PBEsol on rescaled r2SCAN geometries predicts that migration of the H interstitial in AlSc (space group Pm-3m) (remark: not checked against measurements) has a 3D migration energy barrier E_m without zero-point correction of 0.27 eV and a 3D diffusion barrier with r2SCAN zero-point correction of 0.30 eV.
PBEsol on rescaled r2SCAN geometries predicts that migration of the He interstitial in Rh (space group Fm-3m) (remark: not checked against measurements) has a 3D migration energy barrier E_m without zero-point correction of 0.21 eV and a 3D diffusion barrier with r2SCAN zero-point correction of 0.17 eV.